{"formula": "monoclinic Y3Sc2SiTe5", "sg": "C2/m", "xc": "r²SCAN", "mean bond length at the Sc site for 6-fold coordination [Å]": 2.971, "mean bond length at the Y site for 6-fold coordination [Å]": 3.013}
{"formula": "orthorhombic Mo3CrC4", "sg": "Imm2", "case": "(100) facet, 4.3-Å-thick slab", "xc": "BLYP", "density of states N(E) averaged over approximately EF ± 0.2 eV [states/eV per atom]": 0.719}
{"formula": "orthorhombic BiSb3Te6", "sg": "Imm2", "xc": "PET-OMAD-S (machine-learned potential)", "formation enthalpy [eV atom⁻¹]": -0.1}
{"formula": "Mo2RuAl5", "sg": "P4/mmm", "case": "neutral Ru vacancy, 32-atom cell, from the pure elements", "xc": "r²SCAN", "energy of formation [eV]": 0.4}
{"formula": "L12 FePd3", "xc": "WC", "density of states N(E) averaged over approximately EF ± 0.4 eV [states/eV per atom]": 0.990, "spin polarization near EF [%]": -49.93, "highest spin moment of any atom [μB]": 3.328, "experiment": "ordered moment = 2.86 μB (for Fe, ordered alloy, neutron diffraction)"}
{"formula": "tetragonal Ti4NbC4", "sg": "I4/m", "case": "nitrogen-on-carbon substitution, 1/16 substitution", "xc": "HISS", "density of states N(E) averaged over approximately EF ± 0.4 eV [states/eV per atom]": 0.273}
{"formula": "tetragonal Y3Ru2Au", "sg": "P4/mmm", "case": "(110) facet, 9.6-Å-thick slab", "xc": "HISS", "WF [eV]": 3.5}
{"formula": "orthorhombic In3Ga5Sb8", "sg": "Pmm2", "xc": "HSE06", "computed largest Eg near the Fermi energy [eV]": 0.348, "computed energy gap between occupied and unoccupied states [eV]": 0.348}
{"formula": "trigonal YScCu2Ga2", "sg": "P-3m1", "case": "tantalum-on-scandium substitution, 1/6 substitution", "xc": "PET-OMat-S (machine-learned potential)", "ΔE_sub [eV]": 1.3}
{"formula": "MgZnTe2", "sg": "I-42d", "case": "(110) surface, 15.5 Å film", "xc": "HSE06", "conduction band minimum below the vacuum level [eV]": 3.1}
{"formula": "orthorhombic Cs4ClI3", "sg": "Cmmm", "case": "neutral native iodine interstitial, periodic cell with 32 atoms", "xc": "HSE06", "remark": "doubtful: the cell, or its vacuum, may be too small for this result", "computed largest Eg near the Fermi energy [eV]": 3.490, "computed energy gap between occupied and unoccupied states [eV]": 0.000}
{"formula": "monoclinic K4AuCuAs2", "sg": "C2/m", "case": "barium-on-potassium substitution, 1/16 substitution", "xc": "HSE06", "computed largest Eg near the Fermi energy [eV]": 1.590, "computed energy gap between occupied and unoccupied states [eV]": 0.000}